First-principles data

Q: What does r2SCAN meta-GGA give for Os7U4Si6 in Im-3m?
A: The volume is 16.4 Å³ per atom.

Task: estimate the r2SCAN+U result for Rb2NiPtF6 in P4/mmm.
Answer: largest atomic moment 1.70 μB and magnetisation 0.00 T

Q: What does HSE06 hybrid DFT give for Lu2TlCl7 in R3?
A: The net magnetic moment is 0.00 μB per atom.

Q: What does HSE06 hybrid DFT give for Sr2TaO3(BO3) in Cmcm?
A: The computed least direct gap is 5.51 eV.

Q: What does DFT (PBEsol) give for CuAs2O6 in P-31m?
A: The largest atomic moment is 0.67 μB, the magnetisation is 0.13 T, the size of the spin polarisation at Fermi level is 100 % and the lead of parallel spins over the best other order is 17 meV per magnetic atom.

Q: What does DFT (PBE) give for RuYGe in P4/nmm?
A: The density is 7.24 g/cm³, the cohesive energy is 5.59 eV/atom and the states at Fermi level is 0.71 per eV per atom.

Task: estimate the DFT (PBE) result for CaS2O7 in P2_1.
Answer: computed least direct gap 5.60 eV

Task: estimate the r2SCAN meta-GGA result for CoZrCaSi in Pmc2_1.
Answer: density 4.18 g/cm³, energy above competing phases 174 meV/atom, cohesive energy 4.73 eV/atom and states at Fermi level 0.47 per eV per atom